Crystal	Space group	Functional	Net magnetic moment [μB per atom]
Bi2CoMnO6	No. 15	r2SCAN+U	0.60
Hg2In4P5Se	No. 8	r2SCAN+rVV10	0.00
FeGe2	I4/mcm	r2SCAN meta-GGA	0.00
IrTe2	No. 62	vdW-DF-cx	0.00